Crystal, System, Theory, Remark, Shortest bond length N-Si [Å], Longest bond length N-Si [Å], Shortest bond length N-Ta (to the surface) [Å], Longest bond length N-Ta (to the surface) [Å], Height above the adsorbate-free surface's top heavy atom [Å]
clean (110) surface of tantalum, "N atom (in H3NSi3; bonded to 3 Si, and to 2 Ta of the surface) of reacted trisilylamine (split into H3NSi3 (on Ta) and 6 × H (on Ta)), coverage 0.81 per nm²", r2SCAN+rVV10, other products may be lower, 1.79, 1.91, 2.23, 2.28, 1.8